DFT results

[r²SCAN+rVV10] clean Ir(111), surface Ir atom (bonded to 9 Ir, and to O of the adsorbate; 0.1 Å above the adsorbate-free surface's top heavy atom) beside intact adsorbed MoO2Cl2, 0.98 nm⁻² coverage (remark: partly dissociated, with a bond stretched by over 18%; at best metastable, as a reacted form is lower): minimum Ir–Ir bond length = 2.69 Å, upper end of the Ir–Ir bond-length range = 2.80 Å, Ir–O bond length to the adsorbate = 2.06 Å